DFT results

## CaLiAs (I4/mmm)
optB86b-vdW results
density of states N(E) averaged over approximately EF ± 0.2 eV: 0.187 states/eV per atom

## CaCuCN (P4/nmm)
r2SCAN results
cell volume per atom: 12 Å³ per atom

## PdTeSe (P3m1)
LDA results
cell volume per atom: 21 Å³ per atom

## ScAlB4 (P6/mmm), (1,1) superlattice
r²SCAN+D3(BJ) results
calculated energy gap: 0.0 eV

## Sr2PbSnO6 (P21/c), P = 8 GPa
r2SCAN results
calculated energy gap: 2.0 eV

## ScTiRh4Ge4 (Cmmm)
r2SCAN results
average distance between Ti and its 16 nearest neighbours: 3.146 Å

## L12 NbRu3, ε = +2% along [001], all other strain components zero
HSE06 results
lowest optical phonon frequency at Γ (imaginary shown as negative): 119.6 1/cm

## GaAl4N2P3 (I-4m2), +1.6% biaxial strain in the (001) plane, other dimensions held
HISS+SOC results
calculated energy gap: 1.1 eV

## Al2GaP3 (P3m1)
r2SCAN results
cell volume per atom: 20 Å³ per atom

## TaZr2 (P6/mmm)
PBEsol results
cell volume per atom: 20 Å³ per atom

## ZrPtAl (P63/mmc)
r²SCAN+SOC results
formation enthalpy: -1.0 eV atom⁻¹

## Ta2Co (I4/mcm)
HSE06 results
lowest optical phonon frequency at Γ (imaginary shown as negative): 66.40 1/cm